r²SCAN predicts that CaRhP [P21/c] has a heat of formation of -1.13 eV/atom.